Computed values

Formula, Space group, System, Method, Lattice constant a [angstrom], Unit cell dimension b [angstrom], Lattice constant c [angstrom], Mass per unit volume [g/cc], avg. NN distance rNN [angstrom], Shortest Ru–neighbor distance in the first coordination shell [angstrom]
Ru2Cl3Br3, Amm2, +2.4% biaxial strain in the (001) plane, rVV10, 5.952, 11.07, 6.163, 4.485, 2.458, 2.417